Task: estimate the r2SCAN result for VPd₅P in P4/mmm, #123.
Answer: spontaneous magnetization 0.24 T and spin polarization at the Fermi level 58 %

Q: What does r2SCAN give for V₂FePt₈ in C2/m, #12?
A: The spontaneous magnetization is 0.13 T and the spin polarization at the Fermi level is -33 %.

Q: What does r2SCAN give for PbCrTcO₆ in P312, #149?
A: The spontaneous magnetization is 0.30 T.

Q: What does r2SCAN+U+rVV10 give for Rb2VI4Br2 in C2/m?
A: The spontaneous magnetization is 0.036 T.

Task: estimate the r2SCAN result for Rb₃OsO₄(OH)₂ in P2₁/m, #11.
Answer: spontaneous magnetization 0.060 T

Task: estimate the r2SCAN+U result for Cu₆NbO₈ in F222, #22.
Answer: spontaneous magnetization 0.061 T and spin polarization at the Fermi level -41 %

Q: What does r2SCAN give for Ti₅Zn₃ in P4/mmm, #123?
A: The spontaneous magnetization is 0.062 T and the spin polarization at the Fermi level is -15 %.

Task: estimate the r2SCAN result for ordered CoAs₀.₅P₀.₅ in Pmn2₁, #31.
Answer: spontaneous magnetization 0.15 T and spin polarization at the Fermi level 47 %

Task: estimate the r2SCAN result for Sr2ZnSbO6 in R-3.
Answer: spontaneous magnetization 0.092 T and spin polarization at the Fermi level -92 %

Task: estimate the r2SCAN result for La₂AgSi in Amm2, #38.
Answer: spontaneous magnetization 0.080 T and spin polarization at the Fermi level 50 %

Task: estimate the r2SCAN result for Sc₂Zn₃Sn in Fmmm, #69.
Answer: spontaneous magnetization 0.035 T and spin polarization at the Fermi level -6 %

Q: What does r2SCAN+rVV10 give for Rb₃PaNp₂Te₆ in C2/m, #12?
A: The spontaneous magnetization is 0.25 T and the spin polarization at the Fermi level is 100 %.

Task: estimate the r2SCAN+U+rVV10 result for NaTlV₂Cl₈ in R3̄, #148.
Answer: spontaneous magnetization 0.15 T

Q: What does r2SCAN+rVV10 give for KLiPaCl₆ in P3̄1c, #163?
A: The spontaneous magnetization is 0.044 T.

Q: What does r2SCAN give for PuSbO4(OH)2 in P-1?
A: The spontaneous magnetization is 0.32 T.

Task: estimate the r2SCAN result for Ta₇Fe₃B₈ in P6/mmm, #191.
Answer: spontaneous magnetization 0.12 T and spin polarization at the Fermi level -13 %

Task: estimate the r2SCAN+rVV10 result for CaPu₃Br₈ in R3̄m, #166.
Answer: spontaneous magnetization 0.52 T and spin polarization at the Fermi level 100 %

Q: What does r2SCAN give for Y2V4Fe3C3 in C2/c?
A: The spontaneous magnetization is 0.35 T and the spin polarization at the Fermi level is 37 %.

Task: estimate the r2SCAN result for Sr6AgZn2 in C2/m.
Answer: spontaneous magnetization 0.011 T and spin polarization at the Fermi level -9 %

Q: What does r2SCAN give for Y₆Zn₅ in Immm, #71?
A: The spontaneous magnetization is 0.015 T and the spin polarization at the Fermi level is 8 %.

Task: estimate the r2SCAN result for Co₄Ir in I4/m, #87.
Answer: spontaneous magnetization 1.71 T and spin polarization at the Fermi level -60 %

Q: What does r2SCAN+rVV10 give for niobium(IV) telluride in R3m, #160?
A: The spontaneous magnetization is 0.12 T and the spin polarization at the Fermi level is -51 %.

Q: What does r2SCAN give for Ca2MgSbO6 in P21/c?
A: The spontaneous magnetization is 0.097 T and the spin polarization at the Fermi level is -100 %.

Task: estimate the r2SCAN result for Cr₅Mn₆Al in Cmmm, #65.
Answer: spontaneous magnetization 0.50 T and spin polarization at the Fermi level -7 %